Computed values

We ran HSE on an atomically thin sheet of α-vanadium pentoxide (Pmmn) (thickness 1 layer) and found that its ionization potential is 9.84 eV.

When the (010) surface of SrSnS2 (P21/c) (5.8 Å film) is calculated with HSE06@PBE, the ionization potential is 4.23 eV.

We ran PBEsol+U on LiLaTiO4(100) (P4/nmm) (7.5 Å slab) and found that its ionization potential is 5.09 eV.

When an atomically thin sheet of ordered WSe0.5Te1.5 is calculated with HSE (remark: doubtful), the ionization potential is 4.82 eV.